Simulation summary

hexagonal LaMg4Cu (P-62m, No. 189) (cell and coordinates from the r²SCAN meta-GGA) was studied in r²SCAN + SOC + Boltzmann transport with a constant relaxation time (remark: the same calculation in r2SCAN missed its lab check on Hall coefficients for a constant mean free path; so anisotropic that a polycrystal's value can lie far from the mean), where its ordinary Hall coefficient for B ∥ a and ω_cτ ≪ 1 at 295 K (R_H < 0 for electrons) equals 2.67 ×10⁻¹⁰ m³/C, its ordinary Hall coefficient R_0 in the low-field limit (T = 295 K, H ∥ c, negative for electrons) equals 12.6 ×10⁻¹⁰ m³/C and its ordinary Hall coefficient R_0 in the weak-field limit at 295 K, averaged over directions (negative for electron-like carriers) equals 5.99 ×10⁻¹⁰ m³/C.
Within PBEsol + Boltzmann transport with a constant relaxation time, monoclinic SrAs3 (C2/m, No. 12) (r²SCAN geometry, cell setting with c < b < a) (remark: the same calculation in r2SCAN missed its lab check on Hall coefficients for a constant mean free path; without dispersion, so weakly bound layers or chains may lie too far apart; the mean Hall coefficient's sign depends on the scattering that is assumed; so anisotropic that a polycrystal's value can lie far from the mean) is found to have an ordinary Hall coefficient R_0 in the weak-field limit at 295 K, averaged over directions (negative for electron-like carriers) of 5.78 ×10⁻¹⁰ m³/C.
Within r²SCAN + Boltzmann transport with a constant mean free path, CrB-type SrSi (Cmcm, No. 63) (r2SCAN cell and atomic positions, with b > a > c) (remark: this method missed its lab check; the mean Hall coefficient's sign depends on the scattering that is assumed; the bands' parts of the mean Hall coefficient nearly cancel, so unequal scattering could change even its sign; so anisotropic that a polycrystal's value can lie far from the mean) is found to have an ordinary Hall coefficient for B ∥ a and ω_cτ ≪ 1 at 295 K (R_H < 0 for electrons) of -19.9 ×10⁻¹⁰ m³/C, an ordinary R_H at 295 K (H ∥ b, low-field limit, negative if electron-like) of 15.5 ×10⁻¹⁰ m³/C, an ordinary Hall coefficient R_0 in the low-field limit (T = 295 K, H ∥ c, negative for electrons) of -6.86 ×10⁻¹⁰ m³/C and an ordinary Hall coefficient R_0 in the weak-field limit at 295 K, averaged over directions (negative for electron-like carriers) of -3.74 ×10⁻¹⁰ m³/C.
Within r²SCAN + Boltzmann transport with a constant mean free path, L12 ZrIr3 (cell and coordinates from the r²SCAN meta-GGA) (remark: this method missed its lab check) is found to have an ordinary low-field Hall coefficient R_H at 295 K (negative for electrons) of 1.66 ×10⁻¹⁰ m³/C.